[r2SCAN+rVV10] AlMe2Cl adsorbed on β-Si3N4(0001) with 6.0 F and 6.0 NH per nm², coverage 0.67 per nm², intact (remark: not checked against measurements): adsorption energy (against half a free [AlMe2Cl]2 molecule) = -0.18 eV
[r2SCAN on HSE06 geometries] IGZO (#10), aluminum-on-gallium substitution complexed with a zinc-site vacancy, Ga and Zn ordered in rows, charge -1, spin 1/2, about C1 symmetry, nucleus: Zn with 4 O at 1.97 to 1.99 Å, 1.99 Å from the atom with the most spin (remark: this charge is never the stable one; the isotropic part lacks core polarization): isotropic ⁶⁷Zn hyperfine coupling a = -16.5 MHz, axial ⁶⁷Zn hyperfine coupling b (A∥ = a + 2b) = -1.64 MHz
[transition-state theory on r2SCAN+rVV10] amorphous HfO2 surface bearing 6.7 OH groups per nm², reaction [C6H5N]H* + HfCp(NMe2)3 → [C6H5N]Hf(C5H5)(NMe2)2* + HNMe2 (HfCp(NMe2)3 = (cyclopentadienyl)tris(dimethylamido)hafnium) at a full inhibitor layer of aniline (bound by aniline + OH* → C6H6N* + H2O; 4.2 per nm²), less one molecule per cell,, 1.19 nm² cell, gas at 10 Pa (remark: not checked against measurements; an unconfirmed saddle; one patch of a glass that a learned potential made; with estimated vibrations): log10 of the prefactor of the reaction from the adsorbed state in s⁻¹ (250 °C) = 10.1, log10 of the rate constant of the reaction from the adsorbed state in s⁻¹ (250 °C) = -7.0
[LAK + Boltzmann transport with a constant mean free path] LaIrGe3 (I4mm), r2SCAN structure (remark: the same calculation in r2SCAN missed its lab check): ordinary weak-field Hall coefficient at 295 K (negative if electron-like) (field along a) = 1.76 ×10⁻¹⁰ m³/C, ordinary weak-field Hall coefficient at 295 K (negative if electron-like) (field along c) = 1.27 ×10⁻¹⁰ m³/C, ordinary weak-field Hall coefficient at 295 K (negative if electron-like) (averaged over directions) = 1.59 ×10⁻¹⁰ m³/C
[HSE06 on r2SCAN geometries] indium(III) phosphide (#216), Si_In at the In core of the 30° Shockley partial dislocation, Burgers vector 1/6⟨112⟩, line along ⟨110⟩, glide plane (111), core structure: glide set, with its core atoms paired along the line, one defect per 16.7 Å of line (remark: the same calculation in r2SCAN missed its lab check in Si; includes the potential of a charged line, which depends on the cell): binding energy to the dislocation (positive if they attract, charge +1) = 0.74 eV
[r2SCAN+rVV10] a-SiO2, one NO molecule, at one cell's lowest site, centred 3.14 Å from the nearest atom of the undisturbed glass, closest contact N to O 2.99 Å (remark: not checked against measurements; a learned potential made the glass; the search can miss sites where the gas takes an electron or reacts): solution energy (from the free gas, negative if bound) = -0.37 eV, zero-point correction to the solution energy = 0.02 eV
[PBEsol + defect scattering theory] Mo3Al (#223), substitutional H (H_Al) in the off-centre configuration (remark: not checked against measurements): residual resistivity in the dilute limit = 4.49 μΩ cm per at.%
[DFT-r2SCAN] amorphous InGaZnO_x (In/Ga/Zn molar ratio 1/2/1), O atom (bonded to 2 Ga and 1 Zn; 2.56 Å from the defect) at interstitial H (charge -1; as H on metal; nearest metals In at 1.8 Å, Ga at 2.2 Å, Ga at 2.7 Å, Zn at 3.1 Å and In at 3.1 Å) (remark: such values missed their lab check; a learned potential made the glass; usually not the lowest form at this charge): quadrupole coupling C_Q of ¹⁷O = 4.42 MHz, field-gradient asymmetry η = 0.47
[DFT-r2SCAN] amorphous InGaZnO_x (In/Ga/Zn molar ratio 1/1/4), Zn atom (bonded to 4 O; 3.85 Å from the defect) at an O vacancy holding one H (charge +1; as H on metal; the missing O was bonded to 2 Ga and 1 Zn; nearest metals Zn at 1.9 Å, Ga at 1.9 Å, Ga at 1.9 Å, Ga at 3.2 Å and Ga at 3.4 Å) (remark: such values missed their lab check; a learned potential made the glass): quadrupole coupling C_Q of ⁶⁷Zn = 17.6 MHz, field-gradient asymmetry η = 0.37
[rev-vdW-DF2] CH3NC(CH3)NC on Ni(111): shortest bond from adsorbate C to surface Ni = 1.89 Å, shortest bond from adsorbate N to surface Ni = 1.94 Å, longest C-N bond length within the adsorbate = 1.46 Å, C-C bond length within the adsorbate = 1.51 Å
[transition-state theory on HSE06-D3(BJ)//r2SCAN+rVV10] otherwise chlorine-terminated Si(001) 2x1 surface, reaction SiHCl3(g) → SiHCl2* + Cl* (dissociative adsorption) at the two atoms of one dimer (bare Si and bare Si), 2.36 nm² cell (remark: r2SCAN+rVV10 missed its lab check on barriers): log10 of the rate of crossing the barrier in s⁻¹ (from the gas at 1 Torr, per free site, 400 °C) = 4.2, log10 of the rate of crossing the barrier in s⁻¹ (from the gas at 1 Torr, per free site, 600 °C) = 3.5, log10 of the rate of crossing the barrier in s⁻¹ (from the gas at 1 Torr, per free site, 800 °C) = 3.1, log10 of the rate of crossing the barrier in s⁻¹ (from the gas at 1 Torr, per free site, 1000 °C) = 2.9, log10 of the rate constant of crossing the barrier in s⁻¹ (from the adsorbed state, 400 °C) = 10.2, log10 of the rate constant of crossing the barrier in s⁻¹ (from the adsorbed state, 600 °C) = 10.6
[LAK on r2SCAN geometries] amorphous Ga2O3, O atom (bonded to 3 Ga; 2.58 Å from the defect) at interstitial H (charge -1; as H on metal; nearest metals Ga at 1.6 Å, Ga at 2.5 Å, Ga at 2.6 Å, Ga at 2.8 Å and Ga at 3.7 Å) (remark: such values missed their lab check; a learned potential made the glass; usually not the lowest form at this charge; includes a lasting rearrangement of the glass): quadrupole coupling C_Q of ¹⁷O = 4.18 MHz
[ωB97M-V/SMD//B3LYP-D4 with no outer waters] [Rh(OH)(H2O)5]²⁺(aq), octahedral, singlet: HOMO energy = -10.168 eV, LUMO energy (may be a diffuse state) = -0.244 eV, continuum solvation energy = -970.5 kJ/mol, dipole moment (about the center of mass) = 4.64 D
[ωB97M-V//ωB97X-D3(BJ)] gaseous Ru(CO)2(NCMe), name: (acetonitrile)dicarbonylruthenium (remark: not checked against measurements): adiabatic electron affinity = 0.70 eV
[r2SCAN with semicore states] amorphous InGaZnO_x (In/Ga/Zn molar ratio 1/3/6), Zn atom (bonded to 4 O at 1.93 to 2.09 Å), defect-free, quenched sample 1 (remark: such values missed their lab check; a learned potential made the glass): quadrupole coupling C_Q of ⁶⁷Zn = 20.3 MHz
[DFT-HSE06] α-aluminum oxide, phosphorus-on-oxygen substitution, in its lowest form at each charge (remark: not checked against measurements): relaxation volume (charge +1, Fermi level at the valence band top) = 16.2 Å³, relaxation volume (charge +1, Fermi level at the conduction band bottom) = 24.4 Å³, slope of the formation energy with tensile biaxial strain in the (001) plane (charge +1, Fermi level at the valence band top) = -378 meV/%, slope of the formation energy with tensile strain under uniaxial stress along [100] (charge +1, Fermi level at the valence band top, minimum over orientations) = -152 meV/%, slope of the formation energy with tensile strain under uniaxial stress along [100] (charge +1, Fermi level at the valence band top, maximum over orientations) = -107 meV/%